At the DFT (r2SCAN) level, Zr3Ni4Bi2Sb2 in I-42m shows a mean polar LO phonon energy of 30 meV.
At the r2SCAN+rVV10 and r2SCAN level, orthorhombic BaAg$_2$Te$_2$ in #62 shows a mean polar LO phonon energy of 15 meV.